DFT results

RPBE on rescaled r2SCAN geometries run on MoP [P6̄m2, hexagonal], free-standing 1.13 nm thick (11-20) film, 7 atomic layers thick, top surface covered by an ordered fluorine overlayer at 5.6 atoms nm⁻², T = 300 K, current ∥ [11̄00] (remark: not checked against measurements; functionals differ widely on its moments) finished: ballistic conductance per unit width = 3.04 G₀/nm, G_ballistic/A = 0.207 ×10¹⁵ S/m², (G_bal/A)/(G_bal/A)_bulk = 0.346, (σ/τ)/(σ/τ)_bulk at equal constant τ = 0.0895
RPBE//rev-vdW-DF2 run on surface reaction Ir(hfac)(CO)(ads) → Ir(CO)(ads) + hfac(ads) on Ir(100), hfac: hexafluoroacetylacetonate (remark: this method puts whole depositions too far uphill; a bond is so stretched that an adsorbate may be little more than its pieces) finished: reaction energy relative to isolated adsorbed species, without coadsorbate interactions = -0.22 eV
r2SCAN with HSE06 band edges run on zircon (ZrSiO₄), point defect Ru_{Si}, dopant-favourable growth limit, (Δμ_Ru, Δμ_Si) = (-1.39, -7.11) eV with respect to the elements (remark: not checked against measurements) finished: formation energy in the -3 charge state with the Fermi level at the valence band maximum = 17.13 eV, formation energy ΔEf with the Fermi level at the center of the bandgap = 3.10 eV
harmonic transition-state theory on RPBE//rev-vdW-DF2 run on dissociation of adsorbed Co(CO)₃(NO) into adsorbed Co(CO)₃ and NO on Si-terminated CoSi₂(111) with 5.4 preadsorbed I atoms per nm², surface cell area 1.12 nm² (remark: only an estimate, as no saddle converged; may be too fast, as any rise to the separated fragments isn't counted) finished: log₁₀ of the reaction probability per gas-surface collision at 300 °C, without blocking by the layer = -29.8
r2SCAN meta-GGA run on BAs [F4̄3m, cubic], uniaxial tension along [111] superimposed on a constant hydrostatic pressure of 4 GPa, other stress components relaxed, stress and strain relative to the hydrostatic state finished: deformation enthalpy at 15% elongation = 252.9 meV per atom, deformation enthalpy at 17.5% elongation = 319.5 meV per atom, deformation enthalpy at 20% elongation = 381.2 meV per atom
HISS run on Cl on O's site in amorphous In-Ga oxide (In:Ga = 1:5), mean over sites (remark: a learned potential made the glass; not checked against measurements; some of its traps are shallow in r2SCAN, and may ionise in a larger cell) finished: trap depth Ec − Et (+/-) = -0.24 eV
LDA on r2SCAN+rVV10 geometries run on short-circuited capacitor of tetragonal P42/nmc HfO₂(100) with N-terminated TiN(111) electrodes, 8 cation monolayers, lattice of the polar phase, pc indices, fourfold axis in the plane, pointing along the polar phase's long axis, NaCl-structure TiN pseudomorphically strained to the film, abrupt interfaces, one domain (remark: not checked against measurements; an electrode reconstructed; an electrode reconstructed in the reference capacitor) finished: energy difference ΔE with respect to the equivalent polar-film capacitor = 155 meV per formula unit, contribution of both interfaces and the field to the energy difference from the polar capacitor = 0.73 J m-2
r2SCAN+rVV10 run on α-cristobalite SiO₂(101) surface with 4.9 single silanol groups per nm², band of the antisymmetric N-C stretch of CH3 bonded to N (mixed with the rock of CH3 bonded to N; the higher in wavenumber of 2 such; 2 modes per cell) at the reacting site after the step O-Mo(NMe2)3* → O-MoH(NMe2)2* + MeN=CH2 (earlier: Mo(NMe2)4 binds at O-H and loses NMe2 as HNMe2), cell area 1.6 nm² (remark: such values missed their lab check in r2SCAN+rVV10; the product may have lower forms) finished: mean harmonic wavenumber weighted by IR intensity = 1178 cm-1
HSE06 hybrid DFT run on CuAu-I ordered InGaAs2 [P-4m2], Te on As's site, an ordered alloy, in its lowest form at each charge (remark: not checked against measurements) finished: charge-state +1 relaxation volume, Fermi level pinned to the valence band edge = 14.9 Å3, relaxation volume ΔV_rel of the +1 charge state, Fermi energy at the conduction band edge = 31.5 Å3, dE_f/dε_∥ ((001) biaxial strain, tension positive, charge state +1, EF = E_VBM) = -97 meV/%, strain coefficient of the formation energy (tension positive) for uniaxial loading along [100] of the tetragonal cell with free lateral relaxation, most negative or least positive over orientations, charge +1, Fermi level at EV = -56 meV/%, upper limit over orientations of the formation energy vs. tensile strain slope, [100] uniaxial stress in the tetragonal setting, charge +1, Fermi energy at the valence band edge = -39 meV/%
r2SCAN meta-GGA run on amorphous 5:1:3 indium-gallium-zinc oxide, 10 O atoms (those within 4 Å of the defect) at interstitial H (charge -1; as H on metal; nearest metals In at 1.8 Å, In at 1.9 Å, Zn at 2.7 Å, Zn at 3.4 Å and In at 3.4 Å) (remark: not checked against measurements; a learned potential made the glass; usually not the lowest form at this charge; includes a lasting rearrangement of the glass; without the cell's charged background, about 0.2 eV higher per unit of positive charge) finished: initial-state contribution to the mean oxygen 1s binding-energy shift from the same atoms in the absence of the defect = -0.07 eV
HSE06 hybrid DFT run on rutile SnO2 [P42/mnm], N on O's site next to Nb on Sn's site, in its lowest form at each charge (remark: not checked against measurements) finished: lowest principal value of the force dipole tensor at defect charge q = 0 (positive when it dilates the crystal) = -1.8 eV, second-largest principal component of the elastic dipole tensor for charge state 0 (positive if the defect expands the lattice) = -0.8 eV, largest principal value of the elastic dipole tensor in charge state 0 (positive for lattice expansion) = 2.0 eV
ωB97X-D3(BJ) run on addition reaction CrO₂Cl₂ + CH₃OH → Cr(OHCH₂O)(OH)Cl₂ in the gas phase finished: Hirshfeld atomic charge q(Cr) in the product = 0.61 e, Hirshfeld atomic charge q(C) in the product = 0.09 e
LAK on r2SCAN geometries run on amorphous Ga-Zn oxide (Ga:Zn = 1:1), Zn atom (with a share of the trapped electrons; neighbours O at 1.94, 1.94 and 2.03 Å; nearest metal Ga at 2.36 Å; 5.75 Å from the defect) at interstitial H (charge -1; as a hydroxyl; nearest metals Ga at 2.4 Å, Zn at 2.5 Å, Zn at 2.5 Å, Ga at 2.8 Å and Ga at 3.0 Å) (remark: such values missed their lab check; a learned potential made the glass; metals trap two of the electrons) finished: C_Q (e²qQ/h) of ⁶⁷Zn = 16.0 MHz, EFG tensor asymmetry = 0.56
r2SCAN meta-GGA run on GaSb [F4̄3m, cubic], biaxial tension, εxx = εyy, σzz = 0, z ⊥ (111) finished: change in volume when biaxially strained by 24% = 40.7 %, change in volume when biaxially strained by 26% = 44.3 %
optB88-vdW//rev-vdW-DF2 run on surface reaction TiBr₄* + SiCl₃* → TiBr₃* + SiBrCl₃* on the mixed Si/Ti-terminated C54-TiSi₂(131) surface (axes a < b < c) (remark: the same calculation in rev-vdW-DF2 missed its lab check; further bonds break past the saddle; the top lies below the separated reactants or products) finished: Ea relative to separately adsorbed reactants = 0.35 eV
r2SCAN meta-GGA run on amorphous 3:2:1 indium-gallium-zinc oxide, In atom (bonded to 5 O; 2.83 Å from the defect) at interstitial H (charge -1; as H on metal; nearest metals Zn at 1.6 Å, In at 1.9 Å, In at 2.8 Å, Ga at 3.1 Å and In at 3.4 Å) (remark: such values missed their lab check, which had only other elements; a learned potential made the glass; usually not the lowest form at this charge; includes a lasting rearrangement of the glass) finished: indium-115 quadrupolar coupling C_Q = 252 MHz, EFG tensor asymmetry = 0.46